According to r²SCAN+rVV10, a Zn atom (in a molecule with no bond to the surface; bonded to 2 C) of intact adsorbed ZnEt2 on α-cristobalite SiO2(101) with 2.4 OSiMe3 and 2.4 OH per nm² (coverage 0.61 per nm²) (remark: one of several forms of this termination) has a bond length Zn-C of 1.95 Å and a height above the adsorbate-free surface's top heavy atom of -1.0 Å.